First-principles data

Within DFT (PBE), monoclinic Cu2 Pt1 (C2/m, #12) (+3% biaxial strain parallel to (001)) is found to have a unit-cell parameter a of 11.76 Å, a b lattice parameter of 2.806 Å, a lattice parameter c of 5.200 Å, a density of 12.93 g cm⁻³, an average nearest-neighbor distance ⟨dNN⟩ of 2.571 Å and a shortest Cu–X distance (X in the first shell) of 2.562 Å.